First-principles data

Within GGA-PBEsol, CdIn2Se4 (I-42m) is found to have an average volume per atom of 28 Å^3/atom. Within GGA-PBEsol, ordered Cd₀.₂₅Zn₀.₇₅Se₀.₂₅Te₀.₂₅S₀.₅ (Amm2) is found to have an average volume per atom of 23 Å^3/atom. Li₄PbSb₂ (R3̄m) was studied in GGA-PBEsol, where its average volume per atom equals 22 Å^3/atom. Within HSE, CsRbCd2P2 (P4mm) (-1.6% biaxial strain in the (001) plane) is found to have an average volume per atom of 29 Å^3/atom. Within r²SCAN, Ga₃Al₂N₂P₃ (R3m) is found to have an average volume per atom of 17 Å^3/atom. Within HSE, NiSiO₃ (R3̄) is found to have an average volume per atom of 9 Å^3/atom. Within PET-MAD-S 1.6 (machine-learned potential), GaAl2N3 (Immm) (-2.4% uniaxial strain along [010]) is found to have an average volume per atom of 9 Å^3/atom. Within PET-OMat-S (machine-learned potential), La₄O (Pm3̄m) is found to have an average volume per atom of 28 Å^3/atom.